{"compound": "TaIrAl", "space_group": "P6̄2m", "method": "OFR2", "remark": "doubtful: it includes the strain energy of another functional's geometry", "energy of formation [eV/atom]": -0.67}